First-principles data

- [Zn(HSO4)(H2O)5]+ (solvent: water), octahedral, singlet, ligand bound by 1 sulfuryl O, protonated at sulfuryl O; ligand, in any protonation state: sulfate: ωB97M-V/SMD//B3LYP-D4 with no outer waters IAO partial charge of Zn 1.57 e, intrinsic atomic orbital charge on the hydrogen sulfate ligand -0.93 e, ⟨q_IAO⟩ of the H₂O ligands 0.07 e, maximum hydrogen IAO charge 0.442 e
- [Zn(HO2)(H2O)5]+ (solvent: water), octahedral, singlet, ligand bound by 1 O, protonated at O; ligand, in any protonation state: peroxide: ωB97M-V/SMD//B3LYP-D4 with no outer waters IAO partial charge of Zn 1.56 e, Σq_IAO over the HO2 ligand -0.81 e, ⟨q_IAO⟩ of the H₂O ligands 0.05 e, maximum hydrogen IAO charge 0.433 e